DFT results

| Crystal | Symmetry | System | Functional | Remark | Result |
|---|---|---|---|---|---|
| Pd6Bi3SbSe4 | Cm, monoclinic | - | GGA-PBE | - | D_calc 9.033 g/cc; average distance from each atom to its closest neighbor 2.583 Å; length of lattice vector a 11.99 Å; b lattice parameter 8.521 Å; c lattice constant 8.477 Å; ∠(a, c) of the conventional cell 133.7 degrees |
| HfTiS4 | P2/m | - | DFT-LDA | doubtful: it includes the strain energy of another functional's geometry | formation energy per atom -1.55 eV atom⁻¹ |
| InGa3Se4 | P2_1/m, monoclinic | neutral missing Ga atom (v_Ga) (site 2 of 3), 32-atom cell, from the pure elements | GGA-PBE | doubtful: it includes the strain energy of another functional's geometry | E_form 2.51 eV |
| (100) WGeSi surface | Cmmm, orthorhombic | 9.3 Å film | GGA-PBE | - | surface energy per unit area 1.87 J/m² |
| TiCoCuAl | Pmm2, orthorhombic | - | GGA-PBEsol | - | electronic DOS in a window of about ±0.2 eV centered on the Fermi energy 0.755 states/eV per atom; average Fermi velocity 3.147 10⁵ m/s |
| RuCuAl2 | P4/mmm | (110) surface, 8.6 Å film | GGA-PBEsol | - | surface energy per unit area 1.84 J/m² |
| NbWS2Se2 | P-6m2, hexagonal | - | PBE+D3(BJ) | doubtful | electronic DOS in a window of about ±0.4 eV centered on the Fermi energy 0.391 states/eV per atom |
| BiSb3Te6 | - | neutral Te vacancy (site 6 of 6) in a sheet, 20-atom cell, from the pure elements | PBE+D3 | doubtful: it includes the strain energy of another functional's geometry | E_form 1.36 eV |